First-principles data

Mo2AsP (space group Pmn21)
functional: MACE-MPA-0 (machine-learned potential)
remark: without LO-TO splitting
highest zone-center phonon frequency: 345 cm-1

TaW2CN2 (space group No. 38)
functional: DFT-PBE
remark: without LO-TO splitting
highest zone-center phonon frequency: 640 cm-1

TiMnSi2 (space group No. 31)
functional: PET-OMat-S (machine-learned potential)
remark: without LO-TO splitting
highest zone-center phonon frequency: 446 cm-1

Zn5S2Se2Te (space group No. 160)
functional: MACE-MPA-0 (machine-learned potential)
remark: without LO-TO splitting
highest zone-center phonon frequency: 293 cm-1

CsReN2F2 (space group No. 15)
functional: PET-MAD-S 1.6 (machine-learned potential)
remark: without LO-TO splitting
highest zone-center phonon frequency: 1071 cm-1

ordered ZnSe0.4Te0.6 (space group No. 160)
functional: DFT-PBEsol
remark: without LO-TO splitting
highest zone-center phonon frequency: 227 cm-1

La3Y (space group No. 194)
functional: PET-OMAD-S (machine-learned potential)
remark: doubtful: it relaxed to a cell whose proportions differ from the given one's by over 8%; without LO-TO splitting
highest zone-center phonon frequency: 102 cm-1

PdCdO3 (space group No. 9)
functional: SevenNet-l3i5+D3(BJ) (machine-learned potential)
remark: without LO-TO splitting
highest zone-center phonon frequency: 602 cm-1

Mg2SnSiN4 (space group No. 82)
functional: PET-MAD-S 1.6+D3(BJ) (machine-learned potential)
remark: without LO-TO splitting
highest zone-center phonon frequency: 794 cm-1

Pt2SSe2Te (space group P3m1)
functional: PBE+D3(BJ)
remark: without LO-TO splitting
highest zone-center phonon frequency: 278 cm-1

Ge4SSeTe2 (space group No. 8)
functional: DFT-PBEsol
remark: without LO-TO splitting
highest zone-center phonon frequency: 237 cm-1

ordered Sb2Se1.5Te1.5 (space group No. 6)
functional: MACE-MPA-0+D3(BJ) (machine-learned potential)
remark: without LO-TO splitting
highest zone-center phonon frequency: 189 cm-1

TiMoN2 (space group P-6m2)
functional: DFT-PBEsol
remark: without LO-TO splitting
highest zone-center phonon frequency: 605 cm-1

Sc5InN6 (space group No. 12)
functional: DFT-PBE
remark: without LO-TO splitting
highest zone-center phonon frequency: 607 cm-1

In4GaSb5 (space group Imm2)
functional: DFT-PBEsol
remark: without LO-TO splitting
highest zone-center phonon frequency: 199 cm-1

Ga2AlBi3 (space group No. 119)
functional: DFT-PBEsol
remark: without LO-TO splitting
highest zone-center phonon frequency: 292 cm-1

ordered Mg0.8Cd0.2S (space group No. 119)
functional: PET-OMAD-S (machine-learned potential)
remark: without LO-TO splitting
highest zone-center phonon frequency: 398 cm-1

ordered Ta0.5Nb0.5Ru (space group No. 123)
functional: DFT-r2SCAN
remark: without LO-TO splitting
highest zone-center phonon frequency: 210 cm-1

Ni3Ga4 (space group C2/m)
functional: PET-OMat-S (machine-learned potential)
remark: without LO-TO splitting
highest zone-center phonon frequency: 272 cm-1

CdAl2SnSb4 (space group Cm)
functional: DFT-PBEsol
remark: without LO-TO splitting
highest zone-center phonon frequency: 309 cm-1

PbSnSSe (space group R3m)
functional: DFT-PBE
remark: without LO-TO splitting
highest zone-center phonon frequency: 180 cm-1

Ca2Y2CAs2 (space group No. 187)
functional: DFT-PBEsol
remark: without LO-TO splitting
highest zone-center phonon frequency: 414 cm-1

LiAsSe2 (space group No. 12)
functional: MACE-MPA-0 (machine-learned potential)
remark: without LO-TO splitting
highest zone-center phonon frequency: 259 cm-1

YNbO4 (space group No. 4)
functional: MACE-MPA-0 (machine-learned potential)
remark: without LO-TO splitting
highest zone-center phonon frequency: 721 cm-1
observed: YNbO4 (M fergusonite (monoclinic), C2/c): highest zone-centre phonon 832 cm⁻¹ (Raman-active modes only, Raman spectroscopy)

ordered In0.5Ga0.5Se (space group No. 164)
functional: MACE-MPA-0+D3(BJ) (machine-learned potential)
remark: without LO-TO splitting
highest zone-center phonon frequency: 260 cm-1

InGaAlAs3 (space group Imm2)
functional: DFT-PBE
remark: without LO-TO splitting
highest zone-center phonon frequency: 349 cm-1

MgHg3ZnTe5 (space group No. 44)
functional: PET-OMat-S (machine-learned potential)
remark: without LO-TO splitting
highest zone-center phonon frequency: 257 cm-1

Ta2WMo2 (space group No. 8)
functional: PET-OMat-S (machine-learned potential)
remark: without LO-TO splitting
highest zone-center phonon frequency: 223 cm-1

ordered W0.5Mo0.5O3 (space group No. 6)
functional: rVV10
remark: without LO-TO splitting
highest zone-center phonon frequency: 1001 cm-1

ordered Hf0.5Ti0.5H2 (space group No. 166)
functional: DFT-PBE
remark: without LO-TO splitting
highest zone-center phonon frequency: 1361 cm-1

BiSbSeTe2 (space group No. 8)
functional: PET-MAD-S 1.6 (machine-learned potential)
remark: without LO-TO splitting
highest zone-center phonon frequency: 174 cm-1

NaBiF4 (space group No. 166)
functional: PBEsol+D3(BJ)
remark: without LO-TO splitting
highest zone-center phonon frequency: 436 cm-1